formula & system & theory & remark & result \\
\hline
H3PO4-assisted water attack on the H-rich nitride or polysilazane model cluster SiH3-NHSiH3 in the aqueous phase with rupture of the Si–N bond & 3 further explicit waters, etchant at 1 mol/L, associative path & LC-ωPBE-D3(BJ)/SMD//B3LYP-D4 & this method missed its lab check; ωB97M-V's Si-N barriers are far below those from measured etch rates & Gibbs energy barrier at 25 °C (largest rise from the reactants or any minimum reached first) 48.9 kJ/mol; log10 of the Eyring rate per bond in s⁻¹ (25 °C, 1 mol/L of etchant) 4.2 \\
oxidation of the Si-Si bond in the silicon cluster model SiH(OH)2-SiH3 by H2O2 in aqueous solution & 3 further explicit waters, etchant at 1 mol/L, multistep oxidation & DLPNO-CCSD(T)/CBS//B3LYP-D4 plus ωB97M-V/SMD solvation & this method missed its lab check & Gibbs energy barrier at 25 °C (largest rise from the reactants or any minimum reached first) 95.5 kJ/mol; log10 of the Eyring rate per bond in s⁻¹ (25 °C, 1 mol/L of etchant) -3.9 \\
the aqueous cleavage of the Si-O bond of Si(CH3)2(OH)-OH (a cluster model of a low-k organosilicate) by HF with H3O⁺ & 3 further explicit waters, etchant at 1 mol/L, its parts already together, direct path with no adduct & ωB97M-V/C-PCM//B3LYP-D4 & this method missed its lab check & Gibbs energy barrier at 25 °C (largest rise from the reactants or any minimum reached first) 53.0 kJ/mol; log10 of the Eyring rate per bond in s⁻¹ (25 °C, 1 mol/L of preassociated etchant) 3.5 \\
aqueous oxidation of the Ge-Ge bond of GeH(GeH3)(SiH3)-GeH3 (a cluster model of SiGe) by HO2⁻ & 3 further explicit waters, etchant at 1 mol/L, one-step oxidation & r2SCAN-D4/SMD//B3LYP-D4 & this method missed its lab check; ωB97M-V's barriers for Ge and SiGe are far above those from measured etch rates & Gibbs energy barrier at 25 °C (largest rise from the reactants or any minimum reached first) 78.5 kJ/mol; log10 of the Eyring rate per bond in s⁻¹ (25 °C, 1 mol/L of etchant) -1.0 \\
cleavage of the Si–C bond in Si(OSiH3)2(OH)-CH3, a molecular model of low-k organosilicate glass, by the HF2⁻ ion in water & 3 further explicit waters, etchant at 1 mol/L, associative path & LC-ωPBE-D3(BJ)/SMD//B3LYP-D4 & this method missed its lab check & Gibbs energy barrier at 25 °C (largest rise from the reactants or any minimum reached first) 166.0 kJ/mol; log10 of the Eyring rate per bond in s⁻¹ (25 °C, 1 mol/L of etchant) -16.3 \\
wet-etch step in which aqueous H3PO4 breaks the Si-O bond of the arsenic-doped oxide model SiF3-OAs(OH)2 & 3 further explicit waters, etchant at 1 mol/L, associative path & ωB97M-V/C-PCM//B3LYP-D4 & this method missed its lab check & Gibbs energy barrier at 25 °C (largest rise from the reactants or any minimum reached first) 52.0 kJ/mol; log10 of the Eyring rate per bond in s⁻¹ (25 °C, 1 mol/L of etchant) 3.7 \\
aqueous-phase Si–O bond scission via O-attack of NH2OH on the SiO2 model cluster Si(OH)F2-OSiH3 & 3 further explicit waters, etchant at 1 mol/L, associative path & ωB97M-V/C-PCM//B3LYP-D4 & this method missed its lab check & Gibbs energy barrier at 25 °C (largest rise from the reactants or any minimum reached first, even off the path) 70.7 kJ/mol; log10 of the Eyring rate per bond in s⁻¹ (25 °C, 1 mol/L of etchant) 0.4 \\
the aqueous cleavage of the Si-N bond of Si(NHSiH3)2(OH)-NHSiH3 (a cluster model of silicon nitride) by HF & 3 further explicit waters, etchant at 1 mol/L, associative path & ωB97M-V/C-PCM//B3LYP-D4 & this method missed its lab check; ωB97M-V's Si-N barriers are far below those from measured etch rates & Gibbs energy barrier at 25 °C (largest rise from the reactants or any minimum reached first) 55.2 kJ/mol; log10 of the Eyring rate per bond in s⁻¹ (25 °C, 1 mol/L of etchant) 3.1 \\
aqueous cleavage of the Si-N bond of Si(NH2)3-NHSiH3 (a cluster model of silicon nitride) by acetic acid & 3 further explicit waters, etchant at 1 mol/L, associative path & ωB97M-V/C-PCM//B3LYP-D4 & this method missed its lab check; probably overstates the barrier, as another protonated group would leave first; ωB97M-V's Si-N barriers are far below those from measured etch rates & Gibbs energy barrier at 25 °C (largest rise from the reactants or any minimum reached first, even off the path) 96.9 kJ/mol; log10 of the Eyring rate per bond in s⁻¹ (25 °C, 1 mol/L of etchant) -4.2 \\
aqueous cleavage of the Si-N bond of Si(SiH3)(NH2)2-NHSiH3 (a cluster model of silicon-rich nitride) by HF with H3O⁺ & 3 further explicit waters, etchant at 1 mol/L, its parts already together, an alternative to the lowest path found, associative path & LC-ωPBE-D3(BJ)/SMD//B3LYP-D4 & this method missed its lab check; ωB97M-V's Si-N barriers are far below those from measured etch rates & Gibbs energy barrier at 25 °C (largest rise from the reactants or any minimum reached first) 35.2 kJ/mol \\
oxidation of the Si–Si bond in the silicon cluster model Si(OH)3-SiH3 by HO2⁻ in aqueous solution & 4 further explicit waters, etchant at 1 mol/L, multistep oxidation & r2SCAN-D4/SMD//B3LYP-D4 & this method missed its lab check & Gibbs energy barrier at 25 °C (largest rise from the reactants or any minimum reached first) 41.2 kJ/mol; log10 of the Eyring rate per bond in s⁻¹ (25 °C, 1 mol/L of etchant) 5.6 \\
aqueous oxidation of the Si-H bond of Si(SiH3)(CH3)(OH)-H (a cluster model of silicon with carbon) by peracetic acid & 3 further explicit waters, etchant at 1 mol/L, an alternative to the lowest path found, one-step oxidation & LC-ωPBE-D3(BJ)/SMD//B3LYP-D4 & this method missed its lab check & Gibbs energy barrier at 25 °C (largest rise from the reactants or any minimum reached first) 145.2 kJ/mol \\
HF-induced splitting of GaCl2(H2O)-PH2 (GaP model cluster) at its Ga–P bond under aqueous conditions & 3 further explicit waters, etchant at 1 mol/L, a path on which the metal first binds the new group & r2SCAN-D4/SMD//B3LYP-D4 & this method missed its lab check; the metal has fewer neighbors than in many solids, so may react far more easily than its film; the metal may hold too few waters; ωB97M-V's barriers on metals are below measured ones & Gibbs energy barrier at 25 °C (largest rise from the reactants or any minimum reached first) 30.0 kJ/mol; log10 of the Eyring rate per bond in s⁻¹ (25 °C, 1 mol/L of etchant) 7.5 \\
aqueous cleavage of the Si-N bond of Si(OPO(OH)2)(OH)2-NHSiH3 (a cluster model of nitride in phosphoric acid) by HF & 3 further explicit waters, etchant at 1 mol/L, associative path & LC-ωPBE-D3(BJ)/SMD//B3LYP-D4 & this method missed its lab check; ωB97M-V's Si-N barriers are far below those from measured etch rates & Gibbs energy barrier at 25 °C (largest rise from the reactants or any minimum reached first) 27.8 kJ/mol; log10 of the Eyring rate per bond in s⁻¹ (25 °C, 1 mol/L of etchant) 7.9 \\
aqueous Sc-N scission with F⁻ as the etching species (Sc(OH)2(H2O)-NHSc(OH)2(H2O) cluster for ScN) & 3 further explicit waters, etchant at 1 mol/L, a path on which the metal first binds the new group & PBE0-D3(BJ)/SMD//B3LYP-D4 & this method missed its lab check; the metal has fewer neighbors than in many solids, so may react far more easily than its film; the metal may hold too few waters; ωB97M-V's barriers on metals are below measured ones; forms with a further bridge, which can be much lower, were left out & Gibbs energy barrier at 25 °C (largest rise from the reactants or any minimum reached first) 39.4 kJ/mol; log10 of the Eyring rate per bond in s⁻¹ (25 °C, 1 mol/L of etchant) 5.9 \\
aqueous cleavage of the Ti-O bond of Ti(OH)3-OSi(OH)3 (a cluster model of a silicate of Ti) by acid hydrolysis with H3O⁺ & 3 further explicit waters, etchant at 1 mol/L, hydrolysis & ωB97M-V/C-PCM//B3LYP-D4 & this method missed its lab check; the metal has fewer neighbors than in many solids, so may react far more easily than its film; the metal may hold too few waters; ωB97M-V's barriers on metals are below measured ones; forms with a further bridge, which can be much lower, were left out & Gibbs energy barrier at 25 °C (largest rise from the reactants or any minimum reached first) 37.7 kJ/mol; log10 of the Eyring rate per bond in s⁻¹ (25 °C, 1 mol/L of etchant) 6.2 \\
the aqueous cleavage of the Si-Sn bond of SiH2(OH)-SnH3 (a cluster model of SiGeSn) by F⁻ & 3 further explicit waters, etchant at 1 mol/L, direct path with no adduct & ωB97M-V/C-PCM//B3LYP-D4 & this method missed its lab check; a lower path may exist & Gibbs energy barrier at 25 °C (largest rise from the reactants or any minimum reached first) 37.6 kJ/mol; log10 of the Eyring rate per bond in s⁻¹ (25 °C, 1 mol/L of etchant) 6.2 \\
the aqueous cleavage of the Si-O bond of Si(OH)3-OGa(OH)2(H2O) (a cluster model of a silicate of Ga) by F⁻ & 3 further explicit waters, etchant at 1 mol/L, associative path & ωB97M-V/C-PCM//B3LYP-D4 & this method missed its lab check; a lower path may exist; the metal has fewer neighbors than in many solids, so may react far more easily than its film; the metal may hold too few waters; forms with a further bridge, which can be much lower, were left out & Gibbs energy barrier at 25 °C (largest rise from the reactants or any minimum reached first) 66.1 kJ/mol; log10 of the Eyring rate per bond in s⁻¹ (25 °C, 1 mol/L of etchant) 1.2 \\
HF-induced splitting of Ge(OH)3-OGe(OH)3 (GeO2 model cluster) at its Ge–O bond with H3O⁺ as co-reactant under aqueous conditions & 3 further explicit waters, etchant at 1 mol/L, its parts already together, associative path & PBE0-D3(BJ)/SMD//B3LYP-D4 & this method missed its lab check & Gibbs energy barrier at 25 °C (largest rise from the reactants or any minimum reached first) 32.6 kJ/mol; log10 of the Eyring rate per bond in s⁻¹ (25 °C, 1 mol/L of preassociated etchant) 7.1 \\
the aqueous cleavage of the Si-C bond of Si(OH)F2-CH3 (a cluster model of a low-k organosilicate) by OH⁻ & 3 further explicit waters, etchant at 1 mol/L, associative path & DLPNO-CCSD(T)/CBS//B3LYP-D4 plus ωB97M-V/SMD solvation & this method missed its lab check & Gibbs energy barrier at 25 °C (largest rise from the reactants or any minimum reached first) 155.6 kJ/mol; log10 of the Eyring rate per bond in s⁻¹ (25 °C, 1 mol/L of etchant) -14.5 \\
aqueous-phase reaction of HF with Si(OH)3-SiH3 (Si cluster model) that breaks the Si-Si bond & 3 further explicit waters, etchant at 1 mol/L, associative path & PBE0-D3(BJ)/SMD//B3LYP-D4 & this method missed its lab check & Gibbs energy barrier at 25 °C (largest rise from the reactants or any minimum reached first) 73.0 kJ/mol; log10 of the Eyring rate per bond in s⁻¹ (25 °C, 1 mol/L of etchant) 0.0 \\
aqueous-phase reaction of H2F3⁻ with Si(SiH3)F2-SiH3 (Si cluster model) that breaks the Si-Si bond & 3 further explicit waters, etchant at 1 mol/L, an alternative to the lowest path found, associative path & ωB97M-V/C-PCM//B3LYP-D4 & this method missed its lab check; rough, as a constrained structure stands in for a saddle & Gibbs energy barrier at 25 °C (largest rise from the reactants or any minimum reached first) 83.8 kJ/mol \\
Si–O bond cleavage in Si(OH)3-OSiH3 (SiO2 cluster model) by acetic acid in aqueous solution & 3 further explicit waters, etchant at 1 mol/L, associative path & r2SCAN-D4/SMD//B3LYP-D4 & this method missed its lab check & Gibbs energy barrier at 25 °C (largest rise from the reactants or any minimum reached first) 73.5 kJ/mol; log10 of the Eyring rate per bond in s⁻¹ (25 °C, 1 mol/L of etchant) -0.1 \\
Y–O bond cleavage in Y(OH)2(H2O)-OY(OH)2(H2O) (a cluster model of Y2O3) by HF2⁻ in aqueous solution & 3 further explicit waters, etchant at 1 mol/L, an alternative to the lowest path found, a path on which the metal first binds the new group & r2SCAN-D4/SMD//B3LYP-D4 & this method missed its lab check; the metal has fewer neighbors than in many solids, so may react far more easily than its film; the metal may hold too few waters; ωB97M-V's barriers on metals are below measured ones; forms with a further bridge, which can be much lower, were left out & Gibbs energy barrier at 25 °C (largest rise from the reactants or any minimum reached first) 42.2 kJ/mol \\